Computed values

N4 Ta1 Ti4 (I4/m), neutral Ta vacancy, supercell of 36 atoms / r2SCAN / mean radial shift ⟨Δr⟩ of the defect's first neighbours (negative if inward): 0.037 Å / maximum displacement of a host atom from its unrelaxed position: 0.090 Å
Mo3 Se5 Te3 W1 (Pm), neutral Mo vacancy (site 2 of 3), supercell of 24 atoms / r2SCAN+rVV10 / mean radial shift ⟨Δr⟩ of the defect's first neighbours (negative if inward): -0.035 Å / maximum displacement of a host atom from its unrelaxed position: 0.376 Å
Ag1 Al1 La4 (P4/mmm), neutral Ag antisite on the La site (next to 4 Ag, 1 Al and 9 La), supercell of 24 atoms / r2SCAN / mean radial shift ⟨Δr⟩ of the defect's first neighbours (negative if inward): 0.017 Å / maximum displacement of a host atom from its unrelaxed position: 1.071 Å
Ga1 Pt4 Sn1 (P4/mmm), neutral Pt antisite on the Ga site, supercell of 24 atoms / r2SCAN / mean radial shift ⟨Δr⟩ of the defect's first neighbours (negative if inward): 0.063 Å / maximum displacement of a host atom from its unrelaxed position: 0.066 Å
Hf3VC2As2 (P3m1), neutral Hf vacancy (site 1 of 3), 32-atom cell / r2SCAN / mean radial shift ⟨Δr⟩ of the defect's first neighbours (negative if inward): 0.097 Å / maximum displacement of a host atom from its unrelaxed position: 0.214 Å
Ca1 La1 Se2 (P4/mmm), neutral La vacancy, supercell of 32 atoms / r2SCAN / mean radial shift ⟨Δr⟩ of the defect's first neighbours (negative if inward): 0.002 Å / maximum displacement of a host atom from its unrelaxed position: 0.077 Å
ZnAs2 (zinc diarsenide) (I4122), neutral As vacancy, supercell of 24 atoms / r2SCAN / mean radial shift ⟨Δr⟩ of the defect's first neighbours (negative if inward): -0.034 Å / maximum displacement of a host atom from its unrelaxed position: 0.595 Å
Br6 La1 Na1 Sr1 (P3), neutral Br vacancy (next to 8 Br, 1 La, 1 Na and 2 Sr), supercell of 27 atoms / r2SCAN / mean radial shift ⟨Δr⟩ of the defect's first neighbours (negative if inward): -0.020 Å / maximum displacement of a host atom from its unrelaxed position: 0.301 Å